{"compound": "KLi4Zn3F12", "space_group": "Im-3", "method": "r²SCAN", "total magnetic moment per atom [μ_B/atom]": 0.1}